With r²SCAN molecular dynamics, we obtain for the recoil ejection of SiCl from the surface of (100) face of silicon, 2×1 reconstructed and covered with one hydrogen per dimer atom, after 6.8 hydrogen atoms per square nanometer are swapped for chlorine (9.526 eV of recoil energy imparted along the outward normal to the entire SiCl moiety, attached via 3 Si–Si bonds with its Si lying 1.94 Å beneath the topmost atom, 1.18 nm² simulation cell, 0 K, single run) a rise of the SiCl (at 120.21 fs) of 3.53 Å and a rise of the SiCl (at 153.44 fs) of 4.01 Å.
Calculations on gaseous Ag(allyl) (name: (allyl)silver) with binary-encounter-Bethe (BEB) theory on Hartree-Fock orbitals with an ωB97M-V threshold (remark: not checked against measurements; Hartree-Fock's electronic state may differ from DFT's) yield a peak total electron-impact ionization cross section of 13.1 Å² and an electron energy at the peak of the ionization cross section of 74 eV.
With r²SCAN with HSE06 band edges, we obtain for P on Si's site in alpha-Si3N4 (P31c) (on the 6c site with 4 N neighbours at a mean 1.73 Å, with the pure elements as reservoirs) (remark: not checked against measurements) a formation energy with Fermi level in mid gap of 3.00 eV and a most stable charge with Fermi level in mid gap of 1 e.
With r2SCAN meta-GGA, we obtain for an O atom (bonded to 1 In and 2 Ga; 3.18 Å from the defect) at interstitial H (charge -1; as H on metal; nearest metals In at 1.9 Å, Zn at 1.9 Å, In at 2.3 Å, Ga at 3.1 Å and In at 3.3 Å) in a-InGaZnO4 (low density, 4.75 g/cc) (remark: not checked against measurements; a learned potential made the glass; usually not the lowest form at this charge; includes a lasting rearrangement of the glass; without the cell's charged background, about 0.2 eV higher per unit of positive charge; with the core hole its sign may differ) an initial-state O 1s binding-energy shift (relative to its element's mean in the defect-free film) of 0.18 eV and an initial-state O 1s binding-energy shift (relative to the same atom without the defect) of -0.03 eV.
Calculations on tetragonal (P42/nmc) HfO2 with Al on 6.25% of the cation sites and F on 3.12% of the anion sites (stress-free, one quasi-random Hf30Al2O62F2 cell) with r2SCAN meta-GGA (remark: not checked against measurements) yield a shortest edge of the pseudocubic cell of 5.045 Å, a middle edge of the pseudocubic cell of 5.058 Å and a longest edge of the pseudocubic cell of 5.214 Å.
With r²SCAN with HSE06 band edges, we obtain for K on Si's site in GeSi3 (P-4m2) (an ordered alloy, on the 2g site with 2 Si + 2 Ge neighbours at a mean 2.38 Å) (remark: this method missed its lab check on levels) a zero phonon line (electron capture at charge +1) of 0.65 eV.
Calculations on the isolated neutral Ga–Mo diatomic system (lowest state identified, atoms colliding head-on, vs. initial relative kinetic energy) with scalar-relativistic CCSD(T) (remark: not checked against measurements) yield a distance of closest approach (at 1 eV) of 1.995 Å, a distance of closest approach (at 3 eV) of 1.840 Å, a distance of closest approach (at 10 eV) of 1.604 Å, a distance of closest approach (at 30 eV) of 1.362 Å, a distance of closest approach (at 100 eV) of 1.081 Å and a distance of closest approach (at 300 eV) of 0.836 Å.
With LAK, we obtain for an O vacancy in a stack of amorphous Al2O3 between W(110) electrodes with 6.2 more O per nm² (1.4 Å from the electrode's outer plane at interface 2, at a site bonded to 1 Al + 3 W, 8.8×10¹³ per cm²) (remark: one site in one model; not checked against measurements) a formation energy at the electrode's Fermi level (against O2 molecules) of 4.16 eV, a scavenging energy to move this site's O into the electrode (negative if favourable) (between the electrode's inner atoms) of 4.95 eV and an energy to move this site's O to the nearer interface (negative if favourable) of 0.19 eV.
With RPBE on r²SCAN geometries, we obtain for Hf substituted at the W position in non-crystalline WN (mean value over the sites sampled) (remark: not checked against measurements; a learned potential made the glass; sites were chosen for an easy hop of the host's atom) a binding energy to a neighbouring W vacancy (positive if they attract) of -0.07 eV, a barrier to hop into a neighbouring W vacancy of 0.70 eV and an activation energy of the vacancy hop relative to W's own (barrier difference less binding) of -0.41 eV.
Calculations on the reaction O-SiH(NMe2)2* + OH → O-Si(NMe2)2(OH)* + H (ligand's substitution by a radical; following O-H* + SiH(NMe2)3 → O-SiH(NMe2)2* + HNMe2; the grafted Si is bonded to one O of the surface) on hydroxylated (101) surface of α-cristobalite SiO2, 4.9 OH nm⁻², all single silanols (surface cell area 1.63 nm²) with r²SCAN+rVV10 yield a zero-point correction to the transition-state energy (relative to the separated reactants) of 0.02 eV and a zero-point correction to the reaction energy (from the separated reactants to the separated products) of -0.08 eV.
With B2GP-PLYP-D3(BJ)//ωB97X-D3(BJ), we obtain for the gas-phase dissociative ionization e⁻ + C6F12O → CF3CF2C(O)C(CF3)2⁺ (rearranged) + F + 2 e⁻ (parent molecule: perfluoro(2-methyl-3-pentanone)) (remark: this method's mean absolute error is over its lab check's limit) a thermochemical threshold energy at 0 K of 12.38 eV.
With HSE06 on r²SCAN geometries, we obtain for an O atom (bonded to 3 In and 1 Zn; 2.69 Å from the defect) at an O vacancy (charge +2; the missing O was bonded to 3 In and 1 Ga; nearest metals Ga at 2.1 Å, In at 2.5 Å, In at 2.5 Å, In at 2.7 Å and In at 3.3 Å) in amorphous indium gallium zinc oxide with an atomic ratio of In:Ga:Zn = 3:1:1 (remark: such values missed their lab check; a learned potential made the glass) a quadrupole coupling C_Q of ¹⁷O of -3.56 MHz.
Calculations on outward diffusion of H at the Cu(100) surface (1.7 H atoms/nm², from its most stable site up to 2.15 Å deep to that on the surface, no tunneling) with BEEF-vdW + harmonic transition-state theory on rescaled rev-vdW-DF2 geometries and vibrations yield a log10 of the rate constant in s⁻¹ (200 °C) of 9.6, a log10 of the rate constant in s⁻¹ (300 °C) of 10.2 and a log10 of the rate constant in s⁻¹ (400 °C) of 10.6.
Calculations on the reaction Mg* + 2 Cl* + 2 NH3(g) → Mg vacancy + Mg(NH2)2(g) + 2 HCl(g) at a top Mg atom (originally bonded to 5 Cl) on (10-14) MgCl2 surface (surface unit cell of 1.56 nm²) with RPBE//r²SCAN+rVV10 (remark: r2SCAN+rVV10 missed its lab check on which materials etch) yield an overall reaction energy per atom removed of 4.96 eV.
Calculations on a surface Rh atom (bonded to 9 Rh, and to N of the adsorbate; 0.1 Å above the adsorbate-free surface's top heavy atom; one of 3 alike) beside the adsorbed product of the step N2H4 → NHNH2* + H* (N2H4 dissociates at a bond to H) on clean Rh(111) (θ = 1.01 nm⁻²) with r²SCAN ΔSCF on r²SCAN+rVV10 geometries (remark: the product may have lower forms) yield a core-level Rh 3d5/2 binding energy (from the Fermi level, calibrated to one measured line) of 307.15 eV, a core-level Rh 3d5/2 binding-energy shift (relative to the substrate's own line) of -0.07 eV, an initial-state part of the Rh 3d5/2 shift (relative to the substrate's own line) of -0.21 eV and a final-state (screening) part of the Rh 3d5/2 shift (relative to the substrate's own line) of 0.14 eV.
Calculations on YNiAl3 (#62) (r2SCAN-optimized geometry with lattice parameters b < a < c) with HSE06 hybrid DFT yield a product ρλ of resistivity and mean free path (constant mean free path, along a) of 31.4 ×10⁻¹⁶ Ω m², a product ρλ of resistivity and mean free path (constant mean free path, along b) of 9.90 ×10⁻¹⁶ Ω m², a product ρλ of resistivity and mean free path (constant mean free path, along c) of 43.9 ×10⁻¹⁶ Ω m² and a product ρλ of resistivity and mean free path (constant mean free path, from the conductivity's mean over directions) of 19.3 ×10⁻¹⁶ Ω m².